Simulation summary

Rb2CdP2S6 in P21/c | r²SCAN+rVV10 shifted to the HSE06 gap | onset of direct absorption at 1 per μm 4.22 eV | computed onset above band gap 0.33 eV | onset of direct absorption at 10 per μm 4.48 eV | direct absorption at 589 nm 0.00 per μm | efficiency of an ideal solar cell 0.5 μm thick by direct absorption 0.0 %
KBrF2 in R-3m | r²SCAN shifted to the HSE06 gap | onset of direct absorption at 1 per μm 5.77 eV | computed onset above band gap 1.46 eV | onset of direct absorption at 10 per μm 6.93 eV | direct absorption at 589 nm 0.00 per μm | efficiency of an ideal solar cell 0.5 μm thick by direct absorption 0.0 %
C8H11N3O4 in P21 | r²SCAN+rVV10 shifted to the HSE06 gap | onset of direct absorption at 1 per μm 4.03 eV | computed onset above band gap 0.10 eV | onset of direct absorption at 10 per μm 4.03 eV | direct absorption at 589 nm 0.00 per μm | efficiency of an ideal solar cell 0.5 μm thick by direct absorption 0.0 %
BeSrGe2O6 in C2/c | r²SCAN shifted to the HSE06 gap | onset of direct absorption at 1 per μm 5.29 eV | computed onset above band gap 0.23 eV | onset of direct absorption at 10 per μm 6.05 eV | direct absorption at 589 nm 0.00 per μm | efficiency of an ideal solar cell 0.5 μm thick by direct absorption 0.0 %
Al2Mg5Ca6Si11O36 in P1 | r²SCAN shifted to the HSE06 gap | onset of direct absorption at 1 per μm 7.06 eV | computed onset above band gap 0.17 eV | onset of direct absorption at 10 per μm 8.18 eV | direct absorption at 589 nm 0.00 per μm | efficiency of an ideal solar cell 0.5 μm thick by direct absorption 0.0 %
CrSr2NaF8 in P21/c | r²SCAN+U shifted to the HSE06 gap | onset of direct absorption at 1 per μm 6.06 eV | computed onset above band gap 0.11 eV | onset of direct absorption at 10 per μm 8.48 eV | direct absorption at 589 nm 0.00 per μm | efficiency of an ideal solar cell 0.5 μm thick by direct absorption 0.0 %
Mg2CaF6 in C2/m | r²SCAN shifted to the HSE06 gap | onset of direct absorption at 1 per μm 9.44 eV | computed onset above band gap 0.09 eV | onset of direct absorption at 10 per μm 10.02 eV | direct absorption at 589 nm 0.00 per μm | efficiency of an ideal solar cell 0.5 μm thick by direct absorption 0.0 %
TcAgLiF6 in P-31c | r²SCAN shifted to the HSE06 gap | onset of direct absorption at 1 per μm 3.96 eV | computed onset above band gap 0.02 eV | onset of direct absorption at 10 per μm 4.05 eV | direct absorption at 589 nm 0.00 per μm | efficiency of an ideal solar cell 0.5 μm thick by direct absorption 0.0 %
Nb3Sr2RbO10 in P4/mmm | r²SCAN shifted to the HSE06 gap | onset of direct absorption at 1 per μm 4.02 eV | computed onset above band gap 1.11 eV | onset of direct absorption at 10 per μm 5.09 eV | direct absorption at 589 nm 0.00 per μm | efficiency of an ideal solar cell 0.5 μm thick by direct absorption 0.0 %
Cs2KCoC6N6 in P21/c | r²SCAN shifted to the HSE06 gap | onset of direct absorption at 1 per μm 6.98 eV | computed onset above band gap 0.06 eV | onset of direct absorption at 10 per μm 7.78 eV | direct absorption at 589 nm 0.00 per μm | efficiency of an ideal solar cell 0.5 μm thick by direct absorption 0.0 %
Li2BiCO7P in P21 | r²SCAN shifted to the HSE06 gap+SOC | onset of direct absorption at 1 per μm 4.40 eV | computed onset above band gap 0.06 eV | onset of direct absorption at 10 per μm 4.41 eV | direct absorption at 589 nm 0.00 per μm | efficiency of an ideal solar cell 0.5 μm thick by direct absorption 0.0 %
PaNa3S4 in P2/c | r²SCAN shifted to the HSE06 gap | onset of direct absorption at 1 per μm 3.02 eV | computed onset above band gap 0.02 eV | onset of direct absorption at 10 per μm 3.17 eV | direct absorption at 589 nm 0.00 per μm | efficiency of an ideal solar cell 0.5 μm thick by direct absorption 4.2 %
C14H9BrN2 in P21 | r²SCAN+rVV10 shifted to the HSE06 gap | onset of direct absorption at 1 per μm 3.30 eV | computed onset above band gap 0.05 eV | onset of direct absorption at 10 per μm 3.31 eV | direct absorption at 589 nm 0.00 per μm | efficiency of an ideal solar cell 0.5 μm thick by direct absorption 2.2 %
MnGeCl4 in C2/m | r²SCAN+U+rVV10 shifted to the HSE06 gap | onset of direct absorption at 1 per μm 4.49 eV | computed onset above band gap 0.45 eV | onset of direct absorption at 10 per μm 4.60 eV | direct absorption at 589 nm 0.00 per μm | efficiency of an ideal solar cell 0.5 μm thick by direct absorption 0.0 %
C10H11Br3N4NiO in P-1 | r²SCAN+rVV10 shifted to the HSE06 gap | onset of direct absorption at 1 per μm 4.07 eV | computed onset above band gap 0.38 eV | onset of direct absorption at 10 per μm 4.34 eV | direct absorption at 589 nm 0.00 per μm | efficiency of an ideal solar cell 0.5 μm thick by direct absorption 0.1 %
MnLi8O6 in R-3 | r²SCAN+U shifted to the HSE06 gap | onset of direct absorption at 1 per μm 4.11 eV | computed onset above band gap 0.39 eV | onset of direct absorption at 10 per μm 4.29 eV | direct absorption at 589 nm 0.00 per μm | efficiency of an ideal solar cell 0.5 μm thick by direct absorption 0.0 %
GaBiCaB2O7 in Cmm2 | r²SCAN shifted to the HSE06 gap | onset of direct absorption at 1 per μm 5.16 eV | computed onset above band gap 0.18 eV | onset of direct absorption at 10 per μm 5.28 eV | direct absorption at 589 nm 0.00 per μm | efficiency of an ideal solar cell 0.5 μm thick by direct absorption 0.0 %
Fe2LiKBr8 in P-3 | r²SCAN+U+rVV10 shifted to the HSE06 gap | onset of direct absorption at 1 per μm 3.08 eV | computed onset above band gap 0.07 eV | onset of direct absorption at 10 per μm 3.19 eV | direct absorption at 589 nm 0.00 per μm | efficiency of an ideal solar cell 0.5 μm thick by direct absorption 3.8 %
TaHfMnO6 in P42nm | r²SCAN+U shifted to the HSE06 gap | onset of direct absorption at 1 per μm 2.83 eV | computed onset above band gap 0.05 eV | onset of direct absorption at 10 per μm 4.27 eV | direct absorption at 589 nm 0.00 per μm | efficiency of an ideal solar cell 0.5 μm thick by direct absorption 3.8 %
TlH2F8As in C2/m | r²SCAN shifted to the HSE06 gap | onset of direct absorption at 1 per μm 6.78 eV | computed onset above band gap 0.47 eV | onset of direct absorption at 10 per μm 6.91 eV | direct absorption at 589 nm 0.00 per μm | efficiency of an ideal solar cell 0.5 μm thick by direct absorption 0.0 %
Zr3HgRb2O8 in R3m | r²SCAN shifted to the HSE06 gap | onset of direct absorption at 1 per μm 3.95 eV | computed onset above band gap 0.03 eV | onset of direct absorption at 10 per μm 4.30 eV | direct absorption at 589 nm 0.00 per μm | efficiency of an ideal solar cell 0.5 μm thick by direct absorption 0.0 %
NH4Be2BO3F2 in R3 | r²SCAN+rVV10 shifted to the HSE06 gap | onset of direct absorption at 1 per μm 8.62 eV | computed onset above band gap 0.56 eV | onset of direct absorption at 10 per μm 10.06 eV | direct absorption at 589 nm 0.00 per μm | efficiency of an ideal solar cell 0.5 μm thick by direct absorption 0.0 %
Fe2HgCl8 in C2/m | r²SCAN+U+rVV10 shifted to the HSE06 gap | onset of direct absorption at 1 per μm 3.39 eV | computed onset above band gap 0.15 eV | onset of direct absorption at 10 per μm 3.56 eV | direct absorption at 589 nm 0.00 per μm | efficiency of an ideal solar cell 0.5 μm thick by direct absorption 1.8 %
Ga4CaBaO8 in Imm2 | r²SCAN shifted to the HSE06 gap | onset of direct absorption at 1 per μm 4.98 eV | computed onset above band gap 0.05 eV | onset of direct absorption at 10 per μm 5.52 eV | direct absorption at 589 nm 0.00 per μm | efficiency of an ideal solar cell 0.5 μm thick by direct absorption 0.0 %